Simulation summary

When Hf2Zr4Ni3Ru3 (I4/mmm, no. 139) is calculated with PBEsol (remark: doubtful: the cell and its end members may not have kept one structure), the E_mix (ref. HfZr2Ru3 and HfZr2Ni3, both P4/mmm) is 44.01 meV per atom. We ran PET-OMAD-S (machine-learned potential) on AuZnIn2 (P63/mmc, no. 194) and found that its cell volume per atom is 22 Å³ per atom. We ran rVV10 on Sn2Ge2Se3Te (Pm) (+4.5% uniaxial strain along [010], other dimensions held) and found that its total energy per atom referenced to zero strain is 10.54 meV per atom and its stress along the uniaxial loading direction (positive for tension) is 2.499 GPa. We ran PBEsol on Ca3Mg3La4 (P2/m) and found that its calculated band gap is 0.0 eV.